Computed values

Zr2PtZn16 (R3m) was studied in r2SCAN, where its orbital-resolved DOS at E_F for Zr 4d (eV⁻¹ per Zr atom) equals 1.14, its orbital-resolved DOS at E_F for Pt 5d (eV⁻¹ per Pt atom) equals 0.23 and its orbital-resolved DOS at E_F for Zn 3d (eV⁻¹ per Zn atom) equals 0.007.